Q: What does HSE give for Au3Li7 (space group C2/m, no. 12) (at the lattice parameters of Au3Ag7)?
A: The density of states within about 0.2 eV of the Fermi energy is 0.328 states/eV per atom.